formula & symmetry & functional & remark & E_form [eV/atom] \\
\hline
Ti3CN2 & C2/m & DFT-r2SCAN & - & -1.68 \\
Pb6ZnS7 & R-3m & DFT (LDA) & doubtful: it includes the strain energy of another functional's geometry & -0.58 \\